Simulation summary

## Y<sub>2</sub>MgZrSe<sub>6</sub> [P2/c, No. 13], no spin
r2SCAN+rVV10 results
density: 4.79 g/cm³
cohesive energy: 5.10 eV/atom

## VCu [Pbcm]
r2SCAN meta-GGA results
magnetic moment: 0.0 μB/atom

## Cs<sub>2</sub>Hg(TeO<sub>3</sub>)<sub>2</sub> [C2/m, No. 12]
r2SCAN meta-GGA results
shear modulus: 13 GPa
Young's modulus: 33 GPa

## La<sub>2</sub>ZnRhSe<sub>6</sub> [P1, No. 1], no spin
r2SCAN+rVV10 results
volume: 24 Å³/atom

## LaTa2NbN6 [P-1]
r2SCAN+rVV10 results
density: 8.06 g/cm³
energy above competing phases: -36 meV/atom
cohesive energy: 7.08 eV/atom

## LiMg8Mn2ScV3O15 [Cm]
r2SCAN+U results
largest atomic moment: 4.16 μB
lead of parallel spins over the best other order: -129 meV per magnetic atom

## LiBe<sub>2</sub>BO<sub>4</sub> [I-42m, No. 121]
r2SCAN meta-GGA results
volume: 7 Å³/atom

## ZrSn2O6 [Pca21]
r2SCAN+rVV10 results
volume: 12 Å³/atom

## CsLiGe<sub>2</sub> [Fd-3m, No. 227]
r2SCAN meta-GGA results
volume: 31 Å³/atom

## LiCaAs [P-62m, No. 189], (11-21) facet
r2SCAN meta-GGA results
surface energy: 0.9 J/m2

## MgGeO<sub>2</sub>(OH)<sub>2</sub> [Cm, No. 8]
HSE06+D3 results
calculated least direct gap: 5.62 eV
density: 4.42 g/cm³

## Mn<sub>2</sub>NiCu<sub>5</sub> [P4/mmm, No. 123]
r2SCAN meta-GGA results
magnetic moment: 0.0 μB/atom